compound, symmetry, theory, magnetic moment [μB/atom]
Fe₃PtNi₄, No. 12, DFT (LDA), 1.33